Computed values

HSE06 on r2SCAN geometries run on amorphous In-Ga-Zn oxide (In:Ga:Zn = 2:1:2), O atom (bonded to 3 In and 1 Ga; to 2 In and 1 Ga without the defect; 3.31 Å from the defect) at an O vacancy holding two H (charge 0; as two H on metals; the missing O was bonded to 2 In, 1 Ga and 1 Zn; nearest metals Zn at 1.9 Å, In at 2.2 Å, Ga at 2.3 Å, In at 2.6 Å and Zn at 3.1 Å) (remark: such values missed their lab check; a learned potential made the glass; includes a lasting rearrangement of the glass) finished: ¹⁷O QCC (C_Q) = 4.70 MHz
ωB97M-V//ωB97X-D3(BJ) run on ionizing electron–Ge(SiCl3)Cl3 collision producing GeCl3 + SiCl3⁺ + 2e in the gas phase (remark: not checked against measurements) finished: 0 K thermochemical threshold energy = 10.68 eV
CCSD(T)//PBE0-D3(BJ) run on gas-phase reaction ZrF4(C2H4) → ZrF4 + C2H4 (remark: not checked against measurements) finished: bond dissociation energy at 298 K (as an enthalpy) = 30.3 kJ mol⁻¹
HSE06 + Boltzmann transport with a constant mean free path run on La2Cu2In [P4/mbm], r2SCAN structure (remark: not checked against measurements) finished: orbital magnetoresistance with the field perpendicular to the current (three-axis average, field × mean free path = 100 T nm) = 3.1 %, orbital magnetoresistance with the field perpendicular to the current (three-axis average, field × mean free path = 1000 T nm) = 57 %, longitudinal orbital MR ratio [ρ(B) − ρ(0)]/ρ(0) at Bℓ = 100 T nm, three-axis mean = 1.2 %, longitudinal orbital MR ratio [ρ(B) − ρ(0)]/ρ(0) at Bℓ = 1000 T nm, three-axis mean = 24 %
LDA run on Ba/Mo co-doped tetragonal ZrO2 (P42/nmc) with 6.25% Ba and 6.25% Mo on the cation sites, stress-free, one quasi-random Zr28Ba2Mo2O64 cell (remark: not checked against measurements) finished: smallest pseudocubic lattice constant = 5.082 Å, intermediate pseudo-cubic cell parameter = 5.119 Å, largest of the three pseudocubic cell lengths = 5.167 Å
RPBE//r2SCAN+rVV10 run on bare Ru(0001), reaction MoCl4* → MoCl3* + Cl* (further dissociation; following MoCl5 → MoCl4* + Cl*; the grafted Mo is bonded to one Ru of the surface), 1.01 nm² cell (remark: not checked against measurements) finished: activation energy Ea = 0.20 eV
r2SCAN+rVV10 run on amorphous SiO2 with 4.1 OH per 100 Å² of surface, Mo(CO)6 adsorbed on a full inhibitor layer of butyltrihydroxysilane (bound by Si(nBu)(OH)3 + H* → SiC4H11O2* + H2O; 2.8 per nm²), less one molecule per cell,, 1.45 nm² cell (remark: not checked against measurements; one patch of a glass that a learned potential made; the slab has a lower form) finished: ΔE_ads for the molecularly adsorbed state (negative = stable) = -0.79 eV
HSE06 on r2SCAN+rVV10 geometries run on layer-ordered Zr-doped m-HfO2 (P21/c, 50% of cations, consecutive cation planes filled in turn normal to the polar phase's a direction), stress-free, Hf16Zr16O64 cell finished: computed band gap (counting any defect levels) = 5.3 eV
ωB97M-V without VV10//ωB97X-D3(BJ) run on gaseous SiCl2(SMe), name: dichloro(methanethiolato)silicon finished: μ = 2.28 D
rev-vdW-DF2 run on Al-terminated θ-CuAl2(001) with one Cu atom 1.0 Å below the surface replaced by Zn (remark: this method missed its lab check on pure metals) finished: substitutional formation energy E_form (Zn supplied by solid zinc, Cu removed to solid copper) = 0.49 eV, segregation energy relative to the equivalent site 3.5 Å below the surface (negative if this site is favored) = -0.14 eV
r2SCAN run on indium zinc oxide (amorphous, 2 In per 1 Zn), In atom (bonded to 5 O; 3.84 Å from the defect) at an O vacancy holding one H (charge -1; as H on metal; the missing O was bonded to 3 In and 1 Zn; nearest metals In at 1.8 Å, In at 2.0 Å, Zn at 2.1 Å, In at 3.2 Å and In at 3.4 Å) (remark: such values missed their lab check, which had only other elements; a learned potential made the glass; it may ionize in a larger cell; metals trap two of the electrons, and in HSE06 such forms are almost never as stable as charge +1; includes a lasting rearrangement of the glass) finished: C_Q(¹¹⁵In) = 165 MHz, electric field gradient asymmetry parameter = 0.40
PBE0-D3(BJ)//ωB97X-D3(BJ) run on gas-phase ion-pair formation e⁻ + TiCl(OEt) → Ti(OEt)⁺ + Cl⁻ + e⁻ (remark: not checked against measurements) finished: 0 K thermochemical threshold energy = 7.72 eV
HSE06-D3(BJ)//r2SCAN+rVV10 run on amorphous Al2O3 with 7.2 OH per 100 Å² of surface, inhibitor layer of aniline (bound by aniline + OH* → C6H6N* + H2O), 1.11 nm² cell (remark: r2SCAN+rVV10 missed its lab check on layers' densities and losses; one patch of a glass that a learned potential made; the full layer is unfavourable at 200 °C and 100 Pa; the slab has a lower form) finished: stepwise reaction energy per added molecule for a coverage increase from 3.6 to 4.5 molecules/nm² = 0.44 eV, stepwise reaction energy per added molecule for a coverage increase from 4.5 to 5.4 molecules/nm² = 1.77 eV
B2GP-PLYP-D3(BJ)//ωB97X-D3(BJ) run on gas-phase ion-pair formation e⁻ + TiCp(NMe2) → Ti(NMe2)⁺ + Cp⁻ + e⁻ (remark: not checked against measurements; an electronic state is unsure) finished: 0 K thermochemical threshold energy = 8.50 eV
HSE06 run on one N atom replacing one O atom in a-InGaZnO4 cooled at a rate of 270 K ps⁻¹, at an O site originally bonded to Zn at 1.87 Å, Zn at 1.98 Å, In at 2.08 Å, In at 2.22 Å (remark: a learned potential made the glass; not checked against measurements, and a related check on crystals missed; a single hole may be bound too weakly; one site in one model; includes a lasting rearrangement of the glass) finished: charge-state transition level (+/0) under the CBM = 0.39 eV, charge-state transition level (+/0) referenced to the VBM = 1.93 eV
HSE06 run on CuAu-I ordered GaInAs2 [P-4m2], H–vacancy complex (H_i–V_In), an ordered alloy, in its lowest form at each charge (remark: not checked against measurements) finished: change in defect formation energy at -1.5% volumetric strain under hydrostatic deformation, charge state -1, Fermi level at the VBM = -120 meV, change in defect formation energy at +1.5% volumetric strain under hydrostatic deformation, charge state -1, Fermi level at the VBM = 100 meV, E_form(ε_biax = -2%) − E_form(ε_biax = 0), (001) plane, q = -1, EF = EV = -422 meV, E_form(ε_biax = +2%) − E_form(ε_biax = 0), (001) plane, q = -1, EF = EV = 276 meV, formation enthalpy change of the defect in charge state -1 with uniaxial loading along the tetragonal-cell [100] direction to -1% strain, preferred orientation, Fermi energy at the valence-band edge = -168 meV, formation enthalpy change of the defect in charge state -1 with uniaxial loading along the tetragonal-cell [100] direction to +1% strain, preferred orientation, Fermi energy at the valence-band edge = 18 meV
rev-vdW-DF2 with HSE06 band edges run on FeSi-type RuSi, substitutional Sb on the Si site (Sb_Si), with the pure elements as reservoirs (remark: an unsure finite-size correction; not checked against measurements) finished: formation energy for EF in the middle of the band gap = 2.41 eV, equilibrium charge state for a mid-gap Fermi level = 1 e
RPBE//r2SCAN+rVV10 run on H/Ge(001)-(2×1), H-covered everywhere but the reaction site, reaction PH3(g) → PH2* + H* (dissociative adsorption; PH2 goes to the Ge atom and H to the Sn atom) at the two atoms of one dimer (bare Ge and bare Sn), 2.56 nm² cell (remark: r2SCAN+rVV10 missed its lab check on barriers) finished: forward reaction barrier from the adsorbed state = 1.01 eV, TS energy vs. separated reactants = 0.59 eV, reverse barrier height Eb,rev = 1.20 eV
HSE06 run on beta-Si3N4 [P6_3/m], C interstitial defect (C_i), charge 0, spin 1, about Cs symmetry, nucleus: Si with 4 N at 1.73 to 1.74 Å, 5.25 Å from the atom with the most spin (remark: the isotropic part lacks core polarization) finished: eigenvalue of A(²⁹Si) closest to zero = -3.73 MHz, intermediate-magnitude principal value of the ²⁹Si hyperfine tensor = -3.86 MHz, ²⁹Si principal hyperfine coupling constant of largest magnitude = -4.76 MHz
HSE06 run on 3C-SiC [F-43m], substitutional B on the Si site (B_Si), 3C polytype, charge 0, spin 1/2, about C3v symmetry, nucleus: C with 1 B at 1.65 Å and 3 Si at 1.91 Å, 3.12 Å from the atom with the most spin, mean of 3 alike finished: ¹³C hyperfine A-tensor eigenvalue closest to zero = 4.57 MHz, A(¹³C) principal value (second largest in magnitude) = 4.83 MHz, largest-magnitude principal value of the ¹³C hyperfine tensor = 16.0 MHz, core-polarization correction to the ¹³C Fermi-contact hyperfine coupling = -3.86 MHz
transition-state theory on PBE0-D3(BJ) run on gas-phase reaction Ti(NHtBu)(OMe)3 → Ti(NH2)(OMe)3 + Me2C=CH2 (remark: not checked against measurements) finished: base-10 logarithm of the high-pressure limiting rate constant (in s⁻¹) at 200 °C = -17.6, base-10 logarithm of the high-pressure limiting rate constant (in s⁻¹) at 300 °C = -12.1, base-10 logarithm of the high-pressure limiting rate constant (in s⁻¹) at 400 °C = -8.3
HSE06 run on zincblende ZnS, substitutional P on the S site (P_S), in its lowest form at each charge (remark: not checked against measurements) finished: (+1/0) charge transition level above the VBM at -1.5% hydrostatic volume change = 0.549 eV, (+1/0) charge transition level above the VBM at +1.5% hydrostatic volume change = 0.761 eV, Ev-referenced +1/0 charge-state transition energy at -2% biaxial strain in the (001) plane, most favourable orientation = 0.613 eV, Ev-referenced +1/0 charge-state transition energy at +2% biaxial strain in the (001) plane, most favourable orientation = 0.714 eV, CTL (+1/0) from the valence band edge at -1% strain, [110] uniaxial loading, most favourable orientation = 0.633 eV, CTL (+1/0) from the valence band edge at +1% strain, [110] uniaxial loading, most favourable orientation = 0.670 eV
ωB97M-V without VV10//ωB97X-D3(BJ) run on gaseous MoCp(allyl)(CO)2, name: (allyl)dicarbonyl(cyclopentadienyl)molybdenum (remark: not checked against measurements) finished: isotropic static electronic polarizability = 22.7 Å³
DD-PBE0 on HSE06 geometries run on zinc-blende SiGe [F-43m], C on Si's site next to interstitial H, an ordered alloy, charge 0, spin 1/2, about C3v symmetry, nucleus: Ge with 4 Si at 2.39 to 2.40 Å, 3.65 Å from the atom with the most spin, mean of 3 alike finished: integrated spin magnetization in the atom's Voronoi volume = 0.032 electrons